Compound & Symmetry & System & Functional & Remark & Effective mass of electrons [m_0] \\
\hline
Mo3S12W & P1 & - & DFT-HSE06 & doubtful: it relaxed to a cell whose proportions differ from the given one's by over 8% & 0.95 \\
N4NbO4Ta3 & Cm & - & AM05 & doubtful & 0.92 \\
GeMgN2 & I-42d & - & DFT-r2SCAN & - & 0.25 \\
Mg6OSe5 & P31m & - & BLYP & - & 0.20 \\
Cd2AsCl & I-42d & - & r²SCAN+D3(BJ) & - & 0.12 \\
Ba3O9Sc4 & R-3m & - & DFT (LDA) & doubtful & 1.56 \\
KRbSe & Pnma & - & DFT-r2SCAN & - & 0.29 \\
Mg2HgTe3 & Cc & - & DFT (LDA) & - & 0.11 \\
YAl2GaN4 & Pm & - & MVS & - & 0.28 \\
Mg5SeTe4 & I-4m2 & - & DFT-PBEsol & - & 0.19 \\
Mg2AgAlS4 & I-42m & - & DFT-PBEsol & - & 0.23 \\
AgC2F2O6Rb5 & Pm & - & DFT-PBEsol & - & 0.69 \\
AlInPSb & P3m1 & - & DFT-r2SCAN & - & 0.10 \\
BiNbO4 & Cmc21 & - & AM05 & - & 0.85 \\
Pb4HgS5 & R-3m & - & DFT-r2SCAN & doubtful & 0.25 \\
Li2CdSnSeSTe2 & Cm & - & DFT-PBEsol & doubtful & 0.24 \\
K3AuSeS & R3c & - & DFT-PBEsol & - & 0.45 \\
AsGe3PbSb3Sr2 & Cm & - & DFT-r2SCAN & doubtful: the gap is so narrow that the bands may be inverted & 0.16 \\
Ga7NP6 & I-4m2 & - & DFT-PBEsol & - & 0.14 \\
AlIrS & Pmn21 & - & DFT-PBEsol & - & 0.61 \\
BaC4N4PbS4 & C2 & - & DFT-PBEsol & doubtful & 0.86 \\
BrClO4Pb2Sb2 & Amm2 & - & rSCAN & - & 0.33 \\
AsMgPPb & I212121 & - & DFT (LDA) & - & 0.04 \\
AgO2Sc & P63/mmc & biaxial ε_∥ = +0.5%, (0001) plane & vdW-DF-cx & - & 0.57 \\
BiCrO3 & R-3c & - & rVV10+U & not the ground state & 0.56 \\
As3BiKRb3Sr4 & I4mm & - & DFT-PBEsol & - & 0.20 \\
CdMg2S2Se & R3m & - & DFT-r2SCAN & - & 0.21 \\
CaO6Ta2 & C2/m & - & DFT-PBEsol & - & 1.18 \\
Li4MgP2 & P42/mnm & - & r²SCAN+D3(BJ) & - & 1.06 \\
CsCuK4O2S & P4/mmm & - & PBEsol+U & - & 0.61 \\
H4KRb3 & Cmmm & - & HSEsol & doubtful & 0.48 \\
O4Sn3Zn & Amm2 & - & mBJ & - & 0.39 \\